First-principles data

r2SCAN predicts that rhombohedral ordered GaP0.8As0.2 in R3m (remark: doubtful: it includes the strain energy of another functional's geometry) has a formation energy of -0.5 eV per atom.
MACE-MPA-0 (machine-learned potential) gives MoTaN2 in P63/mmc an elastic constant C44 of 141.0 GPa, a Poisson's ratio (Hill average) of 0.324, a longitudinal speed of sound in a polycrystal of 7.302 km/s, a transverse speed of sound in a polycrystal of 3.730 km/s and an elastic Debye temperature of 569.9 K.
PW91 predicts that cubic SiIn in F-43m (remark: doubtful: it includes the strain energy of another functional's geometry) has an energy relative to the I-4m2 structure of 44.24 meV/atom.
PBE gives YNbPdZn in Pm a volume of 19 Å³ per atom.